DFT results

Calculations on the band of the Hf-O stretch of OH bonded to Hf (mixed with the Hf-O stretch of O bonded to Hf and Ti; Hf-O stretch of OH bonded to Hf and Ti; one mode per cell) at the reacting site after the step Hf-O-H* + TiCl4 → Hf-O-TiCl3* + HCl (earlier: HfCl4 binds at O-H and loses Cl as HCl, then H2O replaces the grafted group's Cl with OH, releasing HCl (three times)) on α-cristobalite SiO2(101) with 4.9 single silanols per nm² (1.6 nm² cell) with r2SCAN+rVV10 (remark: the product may have lower forms; less sure, as it couples to atoms that were held) yield a share of the named motion in the band of 33 %.